First-principles data

rev-vdW-DF2 run on amorphous SiO2 surface carrying 4.1 × 10¹⁴ OH/cm², band of the O-H stretch of weakly hydrogen-bonded OH bonded to Si (one mode per cell) at the reacting site before the step O-H* + O-Ru(C5H5)* → (O)2Ru* + CpH (earlier: RuCp2 binds at O-H and loses Cp as CpH), 1.5 nm² cell (remark: not checked against measurements; one small patch, and a learned potential made the glass) finished: I_IR per cell (E ⊥ surface) = 0.6 km/mol